According to r2SCAN, α-B (at 7.5 gigapascals) has a cell length a of 4.844 Å, a c of 12.39 Å, a crystallographic density Dx of 2.566 g/cm^3, a mean nearest-neighbour (NN) spacing of 1.706 Å, a distance from boron to the closest atom in its first coordination shell of 1.649 Å and a d_max from B to its first coordination shell of 1.977 Å. When B (phase not stated) at ambient pressure is measured, the density is 2.34 g/cm³ (298 K). When B (α-rhombohedral, R-3m) at ambient pressure is measured, a = 4.908, c = 12.567 Å.

At the PBEsol level, HfSe2Te2W in No. 187 (in the unit cell of VWSe2Te2) shows an electronic density of states near the Fermi level (within about 0.2 eV) of 0.668 states/eV per atom.

According to r2SCAN, GaO2TeY in No. 99 has a crystallographic density Dx of 5.828 g/cm^3, a mean nearest-neighbour (NN) spacing of 2.184 Å, a cell length a of 3.842 Å, a c of 6.143 Å and a mean radius of the first coordination shell around the tellurium site of 2.555 Å.

According to MS0, AlGaN4Sc2 in No. 12 has a harmonic average of the effective mass of holes over crystal directions of 0.627 m₀.

According to optB86b-vdW, Cu3GeMg3 in No. 166 has a mean atomic volume of 16.7 Å³ per atom.

At the HSE06 level, CInNbTa in No. 187 shows a compression modulus of 185 GPa.

According to PBEsol, BaZnGa2Al in I-4m2 (remark: without LO-TO splitting) has a highest Γ-point phonon frequency of 253 cm-1.

According to optB86b-vdW, Be2LiNaSb2 in No. 164 (in the unit cell of NaLiBe2As2) has an electronic density of states near the Fermi level (within about 0.2 eV) of 0.146 states/eV per atom.